Computed values

Calculations on LaAuSb2 (space group P4/nmm, tetragonal) with r²SCAN yield an energy of formation of -0.9 eV/atom.

Calculations on K2CuFeCl6 (space group C2/m, monoclinic) with r2SCAN+rVV10 yield an energy of formation of -1.5 eV/atom.